Simulation summary

HfTi₂GeO₈ in Cmmm | PBEsol | B0: 225 GPa
Ni12AlP3 in P4/mmm, +1.6% biaxial strain in the (100) plane | r2SCAN | calculated band gap Eg: 0.00 eV
HfTiVSe₆ in Cm, +3% uniaxial strain along [010], other dimensions held | HSE06+D3(BJ) | net spin moment: 0.16 μB/atom
MnAu2Sn in Fm-3m, +1.5% uniaxial strain along [111], other dimensions held | PBEsol+DMFT | maximum long-time d-shell magnetic moment in the paramagnetic phase: 3.813 Bohr magnetons | largest instantaneous d-shell magnetic moment: 3.893 Bohr magnetons
rock-salt VN, at 4 GPa | PBEsol+DMFT | maximum long-time d-shell magnetic moment in the paramagnetic phase: 0.385 Bohr magnetons | largest instantaneous d-shell magnetic moment: 1.769 Bohr magnetons | quasiparticle mass renormalization: 1.539
Ti3Fe4 in I4/mmm | PBEsol (remark: doubtful) | atomic volume: 12.7 Å^3/atom
C₁₀H₆Te₂ in P1̄, -3.6% biaxial strain in the (001) plane | r2SCAN+D3(BJ) | effective mass of electrons: 1.42 m₀
ScRh4In3 in Pmmm, +1.5% uniaxial strain along [010] | MS-B86bl | N(E) within ~0.2 eV of EF: 0.311 states/eV per atom
HfOI₂ in R3m, at 0.5 GPa | HSE06+D3 | atomic volume: 23.5 Å^3/atom
InGa₂Al₃As₆ in P3m1, +1.6% uniaxial strain along [11-20], other dimensions held | r2SCAN | calculated lowest direct band-gap energy E_dir: 0.862 eV
Ba₃Zn₂Sn₄ in C2/m, +1% biaxial strain in the (001) plane | PBEsol | N(E) within ~0.2 eV of EF: 0.294 states/eV per atom | strain-induced change in total energy: 1.754 meV per atom | mean in-plane stress σ∥ (positive = tensile): 0.891 GPa
CdSc2HfO6 in P-6m2 | LDA | N(E) within ~0.2 eV of EF: 0.104 states/eV per atom
Zn₃Bi₂S₂Cl₈ in C2/m | PBEsol+D3(BJ) | mh* (harmonic average over directions): 1.401 m₀
Ta₃Ni₂ in I4/mmm | PBEsol | lowest optical phonon frequency at Γ (imaginary shown as negative): 102.8 cm-1
ordered Hf₀.₅Zr₀.₅CuGa in P6̄m2, P-6m2 order with 75% unlike pairs | PBEsol (remark: doubtful: the cells may differ in a second way, such as a distortion that only some of them made, so their differences needn't come from the stated change) | ΔE relative to the P6̄m2 ordered structure (50% unlike pairs): -11.51 meV per atom
Ta₅V₃N₈ in Amm2 | PBEsol | B0: 354 GPa